DFT results

amorphous AlOF model, reaction Al(NMe2)* + F* + Ga(NMe2)3(g) → Al(NMe2)2* + GaF(NMe2)2(g) at a top Al atom (originally bonded to 4 F and 2 O), reconstructed surface, 1.39 nm² cell / RPBE//r2SCAN+rVV10 (remark: not checked against measurements; one site of one small amorphous model) / reaction energy of the ligand's uptake: 0.41 eV
(11-20)-oriented α-AlF3, reaction Al(acac)2* + F* + Hacac(g) → Al(acac)3* + HF(g) at a top Al atom (originally bonded to 5 F), simulation cell with a 1.39 nm² cross-section parallel to the surface / RPBE//r2SCAN+rVV10 (remark: not checked against measurements; a state may be metastable) / reaction energy of the ligand's uptake: 1.99 eV
chlorinated monoclinic HfO2(-111), with 9.2 Cl per nm², reaction Hf* + CH3CN(g) → Hf(CH3CN)* at a top Hf atom (originally bonded to 4 O and 3 Cl), 1.31 nm² cell / ωB97M-V//r2SCAN+rVV10 (remark: not checked against measurements; includes the strain of a crowded layer; may include a rearrangement of the surface) / reaction energy of the ligand's uptake: -1.18 eV
F-covered amorphous Al2O3 (7.2 F atoms/nm²), reaction Al(C2H5)* + F* + C2H6(g) → Al(C2H5)2* + HF(g) at a top Al atom (originally bonded to 2 O and 2 F), simulation cell with a 1.11 nm² cross-section parallel to the surface / ωB97M-V//r2SCAN+rVV10 (remark: not checked against measurements; a state may be metastable; one patch of a glass that a learned potential made; the surface is metastable, as it has a lower form) / reaction energy of the ligand's uptake: 2.41 eV
α-cristobalite SiO2(101) with an F coverage of 4.9 nm⁻², reaction Si* + F* + HCOOH(g) → Si(HCOO)* + HF(g) at a top Si atom (originally bonded to 3 O and 1 F), simulation cell with a 1.63 nm² cross-section parallel to the surface / ωB97M-V//r2SCAN+rVV10 (remark: not checked against measurements) / reaction energy of the ligand's uptake: 0.51 eV
(111)-oriented SrF2 surface, reaction Sr* + F* + Zn(C2H5)2(g) → Sr(C2H5)* + ZnF(C2H5)(g) at a top Sr atom (originally bonded to 7 F), simulation cell with a 1.29 nm² cross-section parallel to the surface / r2SCAN+rVV10 (remark: not checked against measurements) / reaction energy of the ligand's uptake: 1.99 eV
F-terminated m-ZrO2(-111) (18.0 F nm⁻²), reaction ZrCl2* + F* + HCl(g) → ZrCl3* + HF(g) at a top Zr atom (originally bonded to already come out onto the surface, 6.4 Å from its site, and has 6 F), reconstructed surface, 1.33 nm² cell / RPBE//r2SCAN+rVV10 (remark: not checked against measurements; the surface has many rebuilt forms, and lower ones may exist; the surface is metastable, as it has a lower form) / reaction energy of the ligand's uptake: 0.37 eV
(110)-oriented ZnF2 surface, reaction Zn(NMe2)* + F* + Ga(NMe2)3(g) → Zn(NMe2)2* + GaF(NMe2)2(g) at a top Zn atom (originally bonded to 5 F), simulation cell with a 1.65 nm² cross-section parallel to the surface / rev-vdW-DF2//r2SCAN+rVV10 (remark: not checked against measurements; a state may be metastable) / reaction energy of the ligand's uptake: -0.05 eV
β-ZrF4 (-111) surface, reaction Zr* + CO(g) → Zr(CO)* at a top Zr atom (originally bonded to 6 F), simulation cell with a 1.80 nm² cross-section parallel to the surface / rev-vdW-DF2//r2SCAN+rVV10 (remark: not checked against measurements) / reaction energy of the ligand's uptake: -0.16 eV
(10-14)-oriented CoCl2 surface, reaction CoBr* + Cl* + HBr(g) → CoBr2* + HCl(g) at a top Co atom (originally bonded to 5 Cl), simulation cell with a 1.49 nm² cross-section parallel to the surface / RPBE//r2SCAN+rVV10 (remark: not checked against measurements) / reaction energy of the ligand's uptake: -0.09 eV
LaF3(0001), reaction La* + F* + SiH4(g) → LaH* + SiH3F(g) at a top La atom (originally bonded to 9 F), 1.33 nm² cell / r2SCAN+rVV10 (remark: not checked against measurements) / reaction energy of the ligand's uptake: 1.15 eV
(01-12)-oriented InF3 surface, reaction InI* + F* + SiI4(g) → InI2* + SiFI3(g) at a top In atom (originally bonded to 6 F), simulation cell with a 1.17 nm² cross-section parallel to the surface / rev-vdW-DF2//r2SCAN+rVV10 (remark: not checked against measurements; a state may be metastable) / reaction energy of the ligand's uptake: -0.58 eV
fluorinated anatase TiO2(101) surface bearing 10.3 F per nm², reaction TiCl2* + F* + HCl(g) → TiCl3* + HF(g) at a top Ti atom (originally bonded to 4 O and 2 F), simulation cell with a 1.16 nm² cross-section parallel to the surface / HSE06-D3(BJ)//r2SCAN+rVV10 (remark: not checked against measurements; a state may be metastable) / reaction energy of the ligand's uptake: 1.54 eV
(110)-oriented MgF2 surface, reaction Mg(CO)* + CO(g) → Mg(CO)2* at a top Mg atom (originally bonded to 5 F), simulation cell with a 1.58 nm² cross-section parallel to the surface / r2SCAN+rVV10 (remark: not checked against measurements; a state may be metastable) / reaction energy of the ligand's uptake: 1.62 eV
(10-10)-oriented LaCl3 surface, reaction La* + NH3(g) → La(NH3)* at a top La atom (originally bonded to 8 Cl), simulation cell with a 1.96 nm² cross-section parallel to the surface / ωB97M-V//r2SCAN+rVV10 (remark: not checked against measurements) / reaction energy of the ligand's uptake: -1.27 eV
fluorine-passivated β-Ga2O3(010) with 11.6 fluorine atoms per nm², reaction Ga(OiPr)* + F* + iPrOH(g) → Ga(OiPr)2* + HF(g) at a top Ga atom (originally bonded to 3 F and 2 O), simulation cell with a 1.37 nm² cross-section parallel to the surface / HSE06-D3(BJ)//r2SCAN+rVV10 (remark: not checked against measurements; a state may be metastable; the surface is metastable, as it has a lower form) / reaction energy of the ligand's uptake: -0.08 eV
fluorinated Y2O3(111) surface of the bixbyite phase at a F coverage of 3.1 nm⁻², reaction Y* + F* + CH4(g) → Y(CH3)* + HF(g) at a top Y atom (originally bonded to 3 O and 3 F), simulation cell with a 1.94 nm² cross-section parallel to the surface / ωB97M-V//r2SCAN+rVV10 (remark: not checked against measurements) / reaction energy of the ligand's uptake: 2.98 eV
(100)-oriented LiF surface, reaction Li* + F* + HCOOH(g) → Li(HCOO)* + HF(g) at a top Li atom (originally bonded to 5 F), simulation cell with a 1.18 nm² cross-section parallel to the surface / r2SCAN+rVV10 (remark: not checked against measurements) / reaction energy of the ligand's uptake: 0.59 eV
uncovered monoclinic ZrO2 (-111), reaction Zr* + HCOOH(g) → Zr(HCOO)* + H* (on O) at a top Zr atom (originally bonded to 6 O), simulation cell with a 1.33 nm² cross-section parallel to the surface / HSE06-D3(BJ)//r2SCAN+rVV10 (remark: not checked against measurements) / reaction energy of the ligand's uptake: -2.69 eV
fluorinated In2O3(111) surface of the bixbyite phase at a F coverage of 3.4 nm⁻², reaction In* + F* + Zn(C2H5)2(g) → In(C2H5)* + ZnF(C2H5)(g) at a top In atom (originally bonded to 3 O and 3 F), simulation cell with a 1.78 nm² cross-section parallel to the surface / HSE06-D3(BJ)//r2SCAN+rVV10 (remark: not checked against measurements; a state may be metastable) / reaction energy of the ligand's uptake: 0.63 eV
fluorinated ZnO(10-10) in the wurtzite structure, 11.9×10¹⁴ F/cm², reaction Zn* + F* + HCOOH(g) → Zn(HCOO)* + HF(g) at a top Zn atom (originally bonded to 4 F and 1 O), simulation cell with a 1.34 nm² cross-section parallel to the surface / ωB97M-V//r2SCAN+rVV10 (remark: not checked against measurements; the surface is metastable, as it has a lower form) / reaction energy of the ligand's uptake: -0.24 eV
amorphous HfF4 model, reaction HfCl* + F* + HCl(g) → HfCl2* + HF(g) at a top Hf atom (originally bonded to 6 F), simulation cell with a 1.39 nm² cross-section parallel to the surface / rev-vdW-DF2//r2SCAN+rVV10 (remark: not checked against measurements; one site of one small amorphous model) / reaction energy of the ligand's uptake: 0.26 eV
β-ZrF4 (100) surface, reaction Zr(C2H5)* + F* + Zn(C2H5)2(g) → Zr(C2H5)2* + ZnF(C2H5)(g) at a top Zr atom (originally bonded to 6 F), simulation cell with a 1.54 nm² cross-section parallel to the surface / ωB97M-V//r2SCAN+rVV10 (remark: not checked against measurements) / reaction energy of the ligand's uptake: 1.45 eV
ScF3(100), fivefold site, reaction Sc(NH3)* + NH3(g) → Sc(NH3)2* at a top Sc atom (originally bonded to 5 F), simulation cell with a 1.62 nm² cross-section parallel to the surface / ωB97M-V//r2SCAN+rVV10 (remark: not checked against measurements; a state may be metastable) / reaction energy of the ligand's uptake: -0.56 eV